* Cu (Fm-3m), +1% uniaxial strain along [111]: r²SCAN ρ0λ within the basal plane 6.588 10⁻¹⁶ Ω m², ρλ along the c-axis 6.631 10⁻¹⁶ Ω m², total energy per atom referenced to zero strain 0.620 meV per atom, stress along the uniaxial loading direction (positive for tension) 1.925 GPa
* tetragonal SnAs (I4mm, tetragonal): PBEsol ρ0λ within the basal plane 9.480 10⁻¹⁶ Ω m², ρλ along the c-axis 48.22 10⁻¹⁶ Ω m²
* rock-salt ZrN, -2.25% (001) biaxial strain: PBEsol ρ0λ within the basal plane 6.254 10⁻¹⁶ Ω m², ρλ along the c-axis 6.660 10⁻¹⁶ Ω m², total energy per atom referenced to zero strain 26.50 meV per atom, avg. in-plane stress (+ = tension) -17.01 GPa
* rhombohedral Al2PSb (R-3m, rhombohedral): PBEsol ρ0λ within the basal plane 9.821 10⁻¹⁶ Ω m², ρλ along the c-axis 14.41 10⁻¹⁶ Ω m²
* trigonal TaWC (P3m1, trigonal), fixed TaNbC cell: PBEsol ρ0λ within the basal plane 11.65 10⁻¹⁶ Ω m², ρλ along the c-axis 10.28 10⁻¹⁶ Ω m²
* hexagonal Lu (P6_3/mmc, hexagonal): PBEsol ρ0λ within the basal plane 13.52 10⁻¹⁶ Ω m², ρλ along the c-axis 5.875 10⁻¹⁶ Ω m²
* beta-Sn (I4_1/amd, tetragonal), +2% (001) biaxial strain, out-of-plane dimension fixed: PBEsol ρ0λ within the basal plane 7.767 10⁻¹⁶ Ω m², ρλ along the c-axis 9.568 10⁻¹⁶ Ω m², avg. in-plane stress (+ = tension) 2.445 GPa